| Formula | Symmetry | Theory | Calculated minimum direct band gap [eV] |
|---|---|---|---|
| PbGe3Te4 | Pm | HSE06@PBE | 0.905 |
| yttrium indium nitride (Y5InN6) | C2/m | DFT-r2SCAN | 1.559 |